{"formula": "ZnGeF6 (zinc fluorogermanate)", "sg": "R-3, no. 148", "xc": "r²SCAN+rVV10", "net magnetization [μB/atom]": 0.0}
{"formula": "BaBi4O18Rb6Zr4", "sg": "P2/m, no. 10", "xc": "r2SCAN", "net magnetization [μB/atom]": 0.0}
{"formula": "Ba2Pd3", "sg": "Cmce, no. 64", "xc": "r2SCAN", "net magnetization [μB/atom]": 0.0}
{"formula": "As4Fe5", "sg": "I4/m, no. 87", "xc": "OFR2", "net magnetization [μB/atom]": 0.0}
{"formula": "BFe5Ge2", "sg": "I4/mcm, no. 140", "xc": "r2SCAN", "remark": "the magnetic order is undecided", "net magnetization [μB/atom]": 1.4}
{"formula": "Cd26FRbS26", "sg": "Fm-3m, no. 225", "xc": "r²SCANh", "net magnetization [μB/atom]": 0.0}
{"formula": "Co4HfSi2", "sg": "P42/mnm, no. 136", "xc": "r2SCAN", "net magnetization [μB/atom]": 0.8}
{"formula": "Ga2AlSe3", "sg": "P-3c1", "xc": "r2SCAN", "net magnetization [μB/atom]": 0.0}
{"formula": "RbCa2Ta3O10", "sg": "P21/c", "xc": "r2SCAN", "net magnetization [μB/atom]": 0.0}
{"formula": "BiO(AsO4)", "sg": "C2/c", "xc": "r²SCAN+rVV10", "net magnetization [μB/atom]": 0.0}
{"formula": "CrB4", "sg": "Pnnm", "xc": "r2SCAN", "net magnetization [μB/atom]": 0.0}
{"formula": "SbSiZr", "sg": "P4/nmm, no. 129", "xc": "vdW-DF-cx", "net magnetization [μB/atom]": 0.0}
{"formula": "NaO4PtRh", "sg": "Pnma, no. 62", "xc": "r2SCAN", "net magnetization [μB/atom]": 0.0}
{"formula": "RhSe3Y4", "sg": "I4/mmm, no. 139", "xc": "r2SCAN", "remark": "the magnetic order is undecided", "net magnetization [μB/atom]": 0.1}
{"formula": "HgSrTe2", "sg": "P3m1, no. 156", "xc": "r²SCAN+rVV10", "net magnetization [μB/atom]": 0.0}
{"formula": "InS2Y", "sg": "C2, no. 5", "xc": "r²SCAN+rVV10", "net magnetization [μB/atom]": 0.0}
{"formula": "Au6Cu6PdZn3", "sg": "P4/mmm, no. 123", "xc": "r2SCAN", "net magnetization [μB/atom]": 0.0}
{"formula": "CaBiZnVO6", "sg": "P21", "xc": "r2SCAN", "net magnetization [μB/atom]": 0.0}
{"formula": "C24Ca11Th", "sg": "C2/m, no. 12", "xc": "r²SCANh", "net magnetization [μB/atom]": 0.0}
{"formula": "MgO2V", "sg": "P2/m, no. 10", "xc": "r2SCAN", "net magnetization [μB/atom]": 0.0}
{"formula": "O12WY6", "sg": "R-3, no. 148", "xc": "r²SCAN+rVV10", "net magnetization [μB/atom]": 0.0}
{"formula": "BeF6Ni", "sg": "R-3, no. 148", "xc": "HSEsol", "net magnetization [μB/atom]": 0.0}
{"formula": "C5SbTi6", "sg": "P63/mmc, no. 194", "xc": "r2SCAN", "net magnetization [μB/atom]": 0.0}
{"formula": "AlGa2InO6", "sg": "P21/m, no. 11", "xc": "r2SCAN", "net magnetization [μB/atom]": 0.0}